Formula; Space group; System; Functional; Remark; Result
Cs4RuO4; C2/m; (010) surface, 9.9 Å film; PBEsol; -; specific surface energy 0.4 J/m2
Ca3PdGa3Ge2(10-10) surface; P-62m; film 6.0 angstroms in thickness; PBEsol; -; specific surface energy 1.1 J/m2
SrTcO3; C2/m; -; HSE06; doubtful: it includes the strain energy of another functional's geometry; enthalpy of formation -2.1 eV/atom
Ba2SiSe4; Ama2; neutral Ba vacancy (8-fold site), 28-atom cell; PBE0; doubtful: a label or description may not fit the structure that was computed; "theoretical largest eigenvalue gap in the neighborhood of the Fermi level 2.440 eV; theoretical energy gap between occupied and unoccupied states 0.000 eV; net spin magnetization integrated over the cell 1.999 μB; maximum atom-resolved spin moment 0.401 μB"